SnPb3Se4 (#123) by hybrid DFT (HSE06) => ΔE_f -0.5 eV/atom
MnTaGe(10-10) slab (#189), 11.1 Å film by DFT (r2SCAN) => density of electronic states g(E) within roughly 0.2 eV on either side of the Fermi level 0.442 states/eV per atom, spin polarisation of the electronic states near the Fermi level -6.19 %, largest atomic spin magnetic moment 3.898 Bohr magnetons
SnCu2P2(10-11) slab (#164), 5.9 Å film by HISS (remark: doubtful: it includes the strain energy of another functional's geometry) => surface energy per unit area 0.5 J/m^2
Nb4TaHfN6 (#187) by PET-OMat-S (machine-learned potential) => shear modulus (VRH average) 165.1 GPa, Hill-averaged Young's modulus 421.9 GPa, C11 538.3 GPa, C12 216.1 GPa, C13 190.2 GPa, C33 579.4 GPa